Calculated properties

crystal; case; method; remark; result
Si-O bond breaking by HF + H3O⁺ (aqueous, SiO_xN_y cluster model SiF3-OSi(NH2)3); 3 additional explicit water molecules, 1 M preassociated etchant, associative pathway; LC-ωPBE-D3(BJ)/SMD//B3LYP-D4; this method missed its lab check; "free energy of the pre-reaction complex with respect to the isolated reactants at 25 °C -20.8 kJ/mol; ΔG‡(TS1) vs. separated reactants (Si–F formation + H transfer, 25 °C) -13.4 kJ/mol; Gibbs free energy of the first intermediate (adduct) relative to the separated reactants at 25 °C -64.9 kJ/mol; Gibbs energy at 25 °C of the second transition state, where the silicon–oxygen bond forms, referenced to infinitely separated reactants -40.0 kJ/mol; ΔG of the second intermediate vs. separated reactants (adduct, 25 °C) -74.7 kJ/mol; Gibbs free energy change for forming the third intermediate (adduct) from the isolated reactants at 25 °C -44.8 kJ/mol"
OH-terminated amorphous HfO2 (6.7 OH nm⁻²); reacted ClF3 (split into ClF (with no bond to the surface) and 2 × F (on Hf)), coverage = 0.84/nm2; r2SCAN on r2SCAN+rVV10 geometries; "one small patch, and a learned potential made the glass; other products may be lower"; vacuum level with the adsorbate relative to that of the adsorbate-free surface 0.84 eV
NH2/H-terminated Si(100)-(2×1) (one of each per dimer, all NH2 on the same side of the dimer row); "C atom (bonded to H, 2 C and Mg; one of 7 alike) of intact adsorbed MgCp2, coverage = 0.85/nm2"; HSE06 ΔSCF on r2SCAN+rVV10 geometries; "not checked against measurements; partly dissociated, with a bond stretched by over 18%"; C 1s binding energy shift relative to C bonded to H, 2 C and Mg in gas-phase MgCp2 -2.36 eV
cyclo[CH(CH3)CH2CH2CH2CH2] adsorbed on Ru(0001); -; optB88-vdW//rev-vdW-DF2; the same calculation in rev-vdW-DF2 missed its lab check on binding energies; "free energy of adsorption with harmonic vibrational contributions at 200 °C and 10 Pa 0.34 eV; free energy of adsorption with harmonic vibrational contributions at 300 °C and 10 Pa 0.60 eV; free energy of adsorption with harmonic vibrational contributions at 400 °C and 10 Pa 0.85 eV"
zircon-type hafnium silicate; oxygen divacancy (VO–VO), charge state -3, total spin 1/2, approximate point group C1; r2SCAN on HSE06 geometries; -; "total spin-up minus spin-down population of the Hf atoms 0.64 electrons; total spin-up minus spin-down population of the O atoms 0.23 electrons; total spin-up minus spin-down population of the Si atoms 0.13 electrons"
the first transition state in the aqueous cleavage of the Si-N bond of Si(OH)3-NH2 (a cluster model of silicon nitride) by acid hydrolysis with H3O⁺; "4 further explicit waters, etchant at 1 mol/L, associative path; at this point: Si-O forms"; ωB97M-V/SMD//B3LYP-D4; -; "WBI of the Si–N bond to the leaving group 0.51; intrinsic atomic orbital (IAO) charge on the Si center 1.90 e; IAO charge on the leaving N -0.78 e; Wiberg bond order (WBO) of the forming silicon–oxygen bond 0.18"
gaseous GeH(GeH3); name: (germyl)hydridogermanium; ωB97M-V//ωB97X-D3(BJ); -; vertical ionization potential 8.70 eV
gas-phase dissociative ionization e⁻ + Mo(NtBu)(NMe2)2 → Mo(NMe2)2 + NtBu⁺ (rearranged) + 2 e⁻; -; B2GP-PLYP-D3(BJ)//ωB97X-D3(BJ); "not checked against measurements; a ground state's spin is unsure"; reaction threshold energy from thermochemistry at 0 K 11.20 eV